Computed values

- (211) B2 ZrRu surface: r2SCAN work function 3.3 eV
- (101̄0) ScFeGe surface (P6̄2m): r2SCAN work function 3.1 eV
- La3Nd2Sn4 (P21/c), (20-1) surface: r2SCAN+rVV10 work function 3.3 eV
- (111) V₆AuAl surface (Pm3̄): r2SCAN work function 3.9 eV
- (001) La₃RhBi surface (Pnma): r2SCAN+rVV10 work function 2.5 eV
- CaMgTl (Pnma), (101) surface: r2SCAN+rVV10 work function 3.1 eV
- (011̄2) Fe₂Al surface (P3̄m1): r2SCAN work function 4.3 eV
- (102) TbNi₂P₂ surface (I4/mmm), non-spin-polarized: r2SCAN work function 4.2 eV
- (021) GdCo₂Ni₂B surface (Cmmm): r2SCAN work function 3.6 eV
- (0001) Li₇In₂ surface (P3̄m1): r2SCAN work function 2.9 eV
- (012) AgV₂O₆ surface (P1̄): r2SCAN work function 7.0 eV
- MgPd5Te (P4/mmm), (112) surface: r2SCAN work function 4.7 eV